Calculated properties

We ran PBEsol on HSE06 geometries on a Be-on-Ga substitution complexed with a Mg-on-Ga substitution (Be_Ga–Mg_Ga) in wurtzite GaN (charge -1, spin 1/2, about C1 symmetry, nucleus: Ga with 4 N at 1.94 to 1.96 Å, 3.44 Å from the atom with the most spin) and found that its net spin on the atom (in its Voronoi cell) is -0.001 electrons.
When the reaction SiH4(g) + Cl* → SiH3* + HCl(g) (exchange with a surface group; the two bonds swap partners) at a surface Si atom on Cl-covered Si(111) (1.15 nm² cell) is calculated with HSE06-D3(BJ)//r²SCAN+rVV10 (remark: its k-points omit Γ, so the gap may be too wide), the lowest unoccupied level of the slab (after the step, with any gaseous product gone, relative to vacuum) is -4.53 eV.
We ran r2SCAN on La diffusion by exchange with a vacancy in Al1 Os1 (Pm3̄m, #221) (on Al's site, paired with a vacancy of Al) (remark: in the lowest pair an atom of Os has filled the Al vacancy and left its own site empty) and found that its Bader charge of La (in the lowest state) is 0.87 e, its magnetic moment of La (in the lowest state) is 0 μB, its relaxation volume (in the lowest state) is 11.3 Å³, its shortest La-Os distance (in the lowest state) is 2.59 Å and its shortest La-Al distance (in the lowest state) is 2.95 Å.
When Zr substituting for Al at the Σ3 (111)[1-10] symmetric tilt grain boundary in CsCl-type IrAl (one solute atom per 0.62 nm²) is calculated with PBEsol (remark: not checked against measurements), the segregation energy from a substitutional site in bulk IrAl (negative if bound) (most stable site) is -2.24 eV.
We ran DD-r²SCAN on a Mg-on-Al substitution complexed with a Mg-on-Al substitution (Mg_Al–Mg_Al) in alpha-Al₂O₃ (R3̄c, #167) (in its lowest form at each charge) (remark: not checked against measurements) and found that its relaxation volume (charge -1, Fermi level at the valence band top) is 9.7 Å³ and its relaxation volume (charge -1, Fermi level at the conduction band bottom) is 1.7 Å³.
We ran binary-encounter-Bethe (BEB) theory on G0W0 levels//ωB97X-D3(BJ) on gaseous MoCp(NH2)2 (name: diamido(cyclopentadienyl)molybdenum) (remark: not checked against measurements; a ground state's spin is unsure) and found that its peak total electron-impact ionization cross section is 25.1 Å² and its electron energy at the peak of the ionization cross section is 70 eV.
We ran r²SCAN+rVV10//rev-vdW-DF2 on the reaction Mo((CH₃)₃CN)2(N(CH₃)₂)2* → Mo((CH₃)₃CN)(N(CH₃)₂)2* + (CH₃)₃CN* on Mo(321) precovered with 5.4 Al per nm² (1.67 nm² cell) (remark: the same calculation in rev-vdW-DF2 missed its lab check on clean surfaces' barriers) and found that its activation barrier from the adsorbed reactant is 0.30 eV and its energy of the transition state relative to the gas-phase reactant is -3.11 eV.
We ran HSE06 on r²SCAN+rVV10 geometries on Y/H co-substituted tetragonal Hf₀.₅Zr₀.₅O₂ of space group P42/nmc, with Y on 6.25% of cation sites and H on 3.12% of anion sites (stress-free, one quasi-random Hf15Zr15Y2O62H2 cell) (remark: not checked against measurements) and found that its theoretical band gap (counting any defect levels) is 5.52 eV.
When gaseous VEt3(OH)⁻ (triplet, anion of: triethyl(hydroxo)vanadium) is calculated with ωB97X-D3(BJ), the zero-point energy is 5.489 eV.
When an O atom (of a hydroxyl; neighbours Ga at 1.84 Å (which has 4 O), Zn at 2.00 Å (4 O); H at 0.973 Å; 0.97 Å from the defect) at interstitial H (charge +1; as a hydroxyl; nearest metals Ga at 2.5 Å, Zn at 2.6 Å, Ga at 3.2 Å, Zn at 3.3 Å and Ga at 3.3 Å) in amorphous GaZnO_x (Ga/Zn = 2/1) is calculated with r2SCAN (remark: such values missed their lab check; a learned potential made the glass; includes a lasting rearrangement of the glass; the sign means little, as η is near 1), the quadrupole coupling C_Q of ¹⁷O is 7.31 MHz and the field-gradient asymmetry η is 0.87.
We ran HSE06 on a near-interfacial O_i defect in the SiO₂-on-4H-SiC(11̄00) structure (5.5 Å into the 4H-SiC from interface 2, bonded to 1 C + 1 Si at charge 0, bonded to 4 Si at charge -2) (remark: one site in one model; this method missed its lab check) and found that its isotropic Si-29 hyperfine coupling of the atom with the most spin (charge state -1) is -85.5 MHz.
When atomic I adsorbed on Al-terminated Al3Ta(110) precovered with 17.2 Al per nm² (1.4 nm² cell) is calculated with RPBE//rev-vdW-DF2 (remark: the same calculation in rev-vdW-DF2 missed its lab check on clean surfaces), the adsorption energy (negative if bound) is -2.23 eV and the change in adsorption energy from the clean surface (positive if weaker) is 0.26 eV.